Within hybrid DFT (HSE06), osmium in an interstitial position (Os_i) in c-Si (charge 0, spin 1, about Td symmetry, nucleus: Si with 4 Si at 2.35 to 2.36 Å, 4.51 Å from the atom with the most spin, mean of 12 alike) (remark: the isotropic part lacks core polarization) is found to have an isotropic hyperfine constant a(²⁹Si) of -11.9 MHz and an anisotropic part b of the silicon-29 hyperfine interaction (where A∥ = a + 2b) of -0.85 MHz.